Q: What does r2SCAN with semicore states give for an O atom (bonded to 2 Ga and 1 Zn at 1.84 to 1.96 Å) in amorphous InGaZnO4 generated with a cooling rate of 270 K/ps (defect-free, quenched sample 2) (remark: such values missed their lab check; a learned potential made the glass)?
A: The oxygen-17 quadrupolar coupling C_Q is 4.75 MHz.